crystal  space group  functional  remark  result
Tb4N2Se3  C2/m  HSE06 hybrid DFT  4f levels left out  calculated band gap 2.17 eV
Zr2ScMgN4  Imma  r2SCAN meta-GGA  -  states at the Fermi level per eV per atom of its element (Sc 3d) 0.27; states at the Fermi level per eV per atom of its element (Zr 4d) 0.33; states at the Fermi level per eV per atom of its element (N 2p) 0.061